r2SCAN meta-GGA gives an N dangling bond backed by two Si in which Se replaces the N, close to the interface of Si3N4 and the polar faces of GaN (2.5 Å into the amorphous Si3N4 from interface 2, the N face, (000-1), of GaN against Si3N4) (remark: one site in one model; not checked against measurements) a passivation reaction energy (negative if exothermic) exchanging atoms with trigonal Se and N2 molecules (Fermi level at mid-gap of GaN) of -0.83 eV.